First-principles data

Calculations on BiZnO₂Cl in P2₁/m with r2SCAN+rVV10 yield a density of 6.41 g/cm³, an energy above competing phases of 76 meV/atom and a cohesive energy of 3.74 eV/atom.
With DFT (r2SCAN), we obtain for Ag3BiTe3 in R-3 a density of 7.55 g/cm³, an energy above competing phases of 29 meV/atom and a cohesive energy of 2.66 eV/atom.